DFT results

| Crystal | Symmetry | System | Method | Remark | Workfunction [eV] |
|---|---|---|---|---|---|
| Mg4Sn3 | Immm | (110) surface, 7.9 Å film | vdW-DF2 | - | 4.04 |
| TiCu₂Ga | Fm-3m, #225 | (110) surface, 8.4 Å film | r²SCAN | - | 4.70 |
| ZrAu2Al2 | P4/nmm | (100) surface, 6.1 Å film | HISS | - | 4.46 |
| FePt₂ | P-62m, #189 | (10-10) surface, 6.4 Å film | r2SCAN+rVV10 | - | 5.17 |
| BaAg2 | P6/mmm | (11-20) surface, 12.0 Å film | mBEEF | - | 2.96 |
| Co₇Ge₃ | C2/m, #12 | (110) surface, 14.3 Å film | HSE | doubtful | 4.32 |
| rock-salt SnAs | Fm-3m | (110) surface, 16.2 Å film | WC | - | 4.59 |
| Hf₃Ru₂Ni | P4/mmm, #123 | (110) surface, 6.8 Å film | GGA-PBEsol | - | 4.30 |
| RuFeP₄ | P2/m, #10 | (110) surface, 9.7 Å film | N12 | - | 4.72 |
| Cu₃In₂ | P-3m1, #164 | (0001) surface, 5.4 Å film | r2SCAN+rVV10 | doubtful | 4.35 |
| Pd2Ni | I4/mmm | (100) surface, 6.8 Å film | HSE | - | 4.21 |
| NbPt₆Ni₂ | C2/m, #12 | (001) surface, 11.5 Å film | WC | - | 4.99 |
| Ni8Al | I4/mmm | (001) surface, 7.0 Å film | HSE | doubtful: the cells may be in different spin or electronic states, so their differences needn't come from the stated change | 4.28 |
| Sc6NiGa5 | Cmmm | (010) surface, 13.9 Å film | r²SCAN | doubtful: the result may have an error that comes from the set-up or the analysis | 3.83 |
| Mo₂BC | Cmcm, #63 | (001) surface, 9.1 Å film | r²SCAN | - | 4.38 |
| Rh₄Pt₅ | - | thin film exposing the (110) face, about 12 Å thick ({100} on the underlying cubic axes), with Pd for the outermost Pt | r²SCAN | - | 5.05 |
| Sr₆Pt₂Au | P-31m, #162 | (10-10) surface, 12.9 Å film | r²SCAN | - | 2.68 |
| W₈Ru | I4/mmm, #139 | (100) surface, 9.4 Å film | DFT-LDA | - | 3.78 |
| ZrTiPdIn | P4mm | (110) surface, 8.5 Å film | r2SCAN+SOC | - | 4.01 |
| Ag₄Zn₅ | - | thin film exposing the (100) face, about 8 Å thick ({110} on the underlying cubic axes), with Mg for the outermost Ag | optPBE-vdW | - | 3.80 |
| Zr₃N₂ | R-3c, #167 | (0001) surface, 5.2 Å film | GGA-PBEsol | - | 4.53 |
| Mg₂Y₃In | P-3m1, #164 | (11-20) surface, 10.6 Å film | SOGGA | - | 3.67 |
| Hf₄Fe | I4/m, #87 | (100) surface, 11.5 Å film | GGA-PBEsol | - | 3.66 |
| YNi2In | P63/mmc | (10-10) surface, 7.5 Å film | GGA-PBEsol | - | 3.64 |